{"compound": "Si_Ru substitutional defect at the Σ7 (321)[-111] symmetric tilt GB in RuAl (CsCl type)", "system": "Ru substitutional site, 2.1 Å off the boundary plane, 1 solute/1.00 nm²", "method": "r2SCAN", "remark": "not checked against measurements", "segregation energy E_seg (zero: solute substituting in bulk RuAl, negative: bound) [eV]": -0.83}
{"compound": "W substituting for Al at the coincidence interface of RuAl(110) with Ti-terminated TiN(111)", "system": "1 solute per 1.64 nm², 13:21 surface unit cell match, twist angle 11.3°, TiN strain 1.7% and -1.2%", "method": "PBEsol", "remark": "not checked against measurements; an idealized interface, with no sites tried inside the TiN", "segregation energy at the most stable site, relative to a substitutional site in bulk RuAl (negative = favorable segregation) [eV]": 0.09}